DFT-LDA run on (010) monoclinic ZrGeO4 surface in P21/c, no. 14, slab thickness = 4.7 Å (remark: doubtful: it includes the strain energy of another functional's geometry) finished: surface energy = 1.5 J/m2
r²SCAN-L run on TiCoSn in P63/mmc, (10-10) surface, 11.4 Å film (remark: doubtful: it includes the strain energy of another functional's geometry) finished: surface energy = 1.8 J/m2
r2SCAN meta-GGA run on (100) tetragonal Y4Ru3Ni surface in I4/mmm, no. 139, slab thickness = 11.9 Å finished: surface energy = 1.6 J/m2
HSE06 hybrid DFT run on Ba4IrCuZn2 in P-6m2, (11-20) surface, 8.9 Å film (remark: doubtful: it includes the strain energy of another functional's geometry) finished: surface energy = 0.5 J/m2
N12 run on (001) orthorhombic Al2VO5 surface in Cmcm, no. 63, slab thickness = 9.6 Å (remark: doubtful: it includes the strain energy of another functional's geometry) finished: surface energy = 0.8 J/m2
r²SCAN+rVV10 run on (010) orthorhombic Ir2Pt surface in Cmcm, no. 63, slab thickness = 11.6 Å finished: surface energy = 2.8 J/m2
vdW-DF-cx run on In2ZrTe3 in C2/m, (010) surface, 6.4 Å film (remark: doubtful: it includes the strain energy of another functional's geometry) finished: surface energy = 0.7 J/m2
PET-OMAD-S (machine-learned potential) run on (100) tetragonal CaRhSb2 surface in P4/nmm, no. 129, slab thickness = 10.8 Å finished: surface energy = 0.8 J/m2
DFT (PBEsol) run on CaCo2Si2 in I4/mmm, (100) surface, 5.8 Å film finished: surface energy = 2.0 J/m2
SevenNet-0 (machine-learned potential) run on (010) orthorhombic PdAu4Al surface in Amm2, no. 38, slab thickness = 8.0 Å finished: surface energy = 0.9 J/m2
MACE-MPA-0 (machine-learned potential) run on (100) monoclinic Mg7Zn2Al2 surface in C2/m, no. 12, slab thickness = 10.6 Å finished: surface energy = 0.8 J/m2
DFT (PBEsol) run on CoAgCu2 in R3m, (11-20) surface, 5.2 Å film finished: surface energy = 1.6 J/m2
SevenNet-l3i5 (machine-learned potential) run on Mg3Rh2Zn4 in C2/m, (100) surface, 16.6 Å film finished: surface energy = 1.1 J/m2
r2SCAN meta-GGA run on (11-20) trigonal PtCu2 surface in P-3m1, no. 164, slab thickness = 5.3 Å finished: surface energy = 1.9 J/m2
HSE06 hybrid DFT run on (110) orthorhombic Cd2ZnSSe2 surface in Cmc21, no. 36, slab thickness = 12.4 Å finished: surface energy = 0.7 J/m2
PET-OMat-S (machine-learned potential) run on (110) tetragonal TaW4Ir5 surface in P4/mmm, no. 123, slab thickness = 5.9 Å finished: surface energy = 3.2 J/m2
PET-MAD-S 1.6+D3(BJ) (machine-learned potential) run on (001) orthorhombic Ba2CaS3 surface in Immm, no. 71, slab thickness = 13.0 Å finished: surface energy = 0.8 J/m2
HISS run on TiCoNi2Al2 in Cmmm, (010) surface, 6.2 Å film (remark: doubtful: it includes the strain energy of another functional's geometry) finished: surface energy = 1.6 J/m2
SevenNet-0 (machine-learned potential) run on (110) cubic ScNbRuRh surface in F-43m, no. 216, slab thickness = 6.7 Å finished: surface energy = 1.5 J/m2
HISS run on (010) monoclinic LiFeAl2O6 surface in C2/m, no. 12, slab thickness = 4.2 Å (remark: not the ground state; doubtful: it includes the strain energy of another functional's geometry) finished: surface energy = 1.7 J/m2
DFT (PBEsol) run on NiAuSn2 in Pmmn, (100) surface, 7.7 Å film finished: surface energy = 0.8 J/m2
DFT (PBEsol) run on (110) orthorhombic FeNi5 surface in Pmmm, no. 47, slab thickness = 4.0 Å finished: surface energy = 2.3 J/m2
DFT (PBEsol) run on (11-20) rhombohedral HgZn4SeTe4 surface in R3m, no. 160, slab thickness = 6.4 Å finished: surface energy = 0.3 J/m2
SCAN+rVV10 run on (11-20) rhombohedral ordered ScP0.5As0.5 surface in R-3m, no. 166, slab thickness = 7.5 Å (remark: doubtful: it includes the strain energy of another functional's geometry) finished: surface energy = 1.7 J/m2